Task: estimate the r²SCAN result for CaRu2P2 (I4/mmm).
Answer: plasma frequency 4.21 eV, rms Fermi velocity 6.63 ×10⁵ m/s, resistivity times mean free path 18.6 ×10⁻¹⁶ Ω m², lowest plasma frequency 3.85 eV, highest plasma frequency 4.84 eV and resistivity times mean free path along best axis 14.4 ×10⁻¹⁶ Ω m²

Task: estimate the r²SCAN result for GdPd2Ge2 (I4/mmm, #139).
Answer: plasma frequency 4.82 eV, rms Fermi velocity 5.90 ×10⁵ m/s, resistivity times mean free path 13.4 ×10⁻¹⁶ Ω m², lowest plasma frequency 4.06 eV, highest plasma frequency 6.07 eV and resistivity times mean free path along best axis 9.10 ×10⁻¹⁶ Ω m²

Q: What does r2SCAN+rVV10 give for Na2AuSb2 (C2/m, #12)?
A: The plasma frequency is 3.09 eV, the rms Fermi velocity is 5.66 ×10⁵ m/s, the resistivity times mean free path is 30.1 ×10⁻¹⁶ Ω m², the lowest plasma frequency is 2.29 eV, the highest plasma frequency is 3.70 eV and the resistivity times mean free path along best axis is 21.6 ×10⁻¹⁶ Ω m².

Q: What does r2SCAN+U give for Ba4Cu6F19 (I23, #197)?
A: The plasma frequency is 0.42 eV, the rms Fermi velocity is 0.63 ×10⁵ m/s, the resistivity times mean free path is 188 ×10⁻¹⁶ Ω m² and the spin polarisation of current is -100 %.